First-principles data

hexagonal NbN(10-10) on a Sc2Te3(001) substrate / r²SCAN+rVV10 (remark: this method failed a lab check: work of separation) / work of interfacial separation: 0.45 J m-2
P42/mnm MoO2(100) on Pnma PtSi(101) / r²SCAN+rVV10 / work of interfacial separation: 1.26 J m-2 / shortest interatomic distance across the interface: 1.65 angstrom / Φ(film) − Φ(substrate): 1.06 eV
Ag(111)/WSi-terminated W5Si3(110) / r²SCAN+rVV10 / work of separation (WoS): 2.74 J m-2 / Wad (capped at 2γ_metal): 2.48 J m-2 / wetting angle: 0 degrees / equilibrium interface separation deq: 2.08 angstrom
Pb(001) on HfO2(111) (baddeleyite structure) / r²SCAN+rVV10 (remark: this method failed a lab check: a work of adhesion's change between two substrates) / work of separation (WoS): 0.38 J m-2 / Wad (capped at 2γ_metal): 0.38 J m-2 / wetting angle: 100 degrees
Cd(0001)/B-terminated Ta2B(001) / r²SCAN+rVV10 / work of separation (WoS): 2.00 J m-2 / Wad (capped at 2γ_metal): 0.92 J m-2 / wetting angle: 0 degrees / equilibrium interface separation deq: 1.95 angstrom
P-3m1 ThCu2P2(0001) on P42/nmc ZrO2(100) / r²SCAN+rVV10 / work of interfacial separation: 1.15 J m-2 / shortest interatomic distance across the interface: 2.04 angstrom / interface dipole potential step ΔV: 0.94 eV
C2/m Ni3Sn4(001) on P-4m2 Ga2AsP(001) [zincblende (100)] / r²SCAN+rVV10 (remark: this method failed a lab check: work of separation) / work of interfacial separation: 1.34 J m-2
Pbcn CaNb2O6(100) on Fd-3m ZnGa2O4(111) / r²SCAN+rVV10 / work of interfacial separation: 2.57 J m-2 / shortest interatomic distance across the interface: 2.03 angstrom / interface dipole potential step ΔV: -3.07 eV
HfSe3(001) on a cubic GaN(110) substrate / r²SCAN+rVV10 / work of interfacial separation: 0.38 J m-2 / shortest interatomic distance across the interface: 2.98 angstrom / interface dipole potential step ΔV: -0.71 eV
Au(111)/BaSO4(100) / r²SCAN+rVV10 (remark: this method failed a lab check: a work of adhesion's change between two substrates) / work of separation (WoS): 0.37 J m-2 / Wad (capped at 2γ_metal): 0.37 J m-2 / wetting angle: 134 degrees
Hf5Ge3(10-10) on a Ca3WO6(010) substrate / r²SCAN+rVV10 (remark: this method failed a lab check: work of separation) / work of interfacial separation: 2.94 J m-2
Cd(0001)/YOF(0001) / r²SCAN+rVV10 (remark: this method failed a lab check: a work of adhesion's change between two substrates) / work of separation (WoS): 0.37 J m-2 / Wad (capped at 2γ_metal): 0.37 J m-2 / wetting angle: 101 degrees
Mo2GaC(0001) on a PrCd(111) substrate / r²SCAN+rVV10 / work of interfacial separation: 3.17 J m-2 / shortest interatomic distance across the interface: 2.88 angstrom / Φ(film) − Φ(substrate): 0.97 eV
In2O3(110) on a SiC(110) [F-43m] substrate / r²SCAN+rVV10 / work of interfacial separation: 3.07 J m-2 / shortest interatomic distance across the interface: 1.48 angstrom / interface dipole potential step ΔV: -1.37 eV
ferroelectric orthorhombic HfO2(110) on a NbFeSb(110) substrate / r²SCAN+rVV10 / work of interfacial separation: 1.71 J m-2 / shortest interatomic distance across the interface: 1.96 angstrom / interface dipole potential step ΔV: -0.98 eV
RuAl(110) on ZnO(10−10) (wurtzite structure) / r²SCAN+rVV10 (remark: this method failed its lab check) / work of separation (WoS): 1.90 J m-2 / Wad (capped at 2γ_metal): 1.90 J m-2 / wetting angle: 107 degrees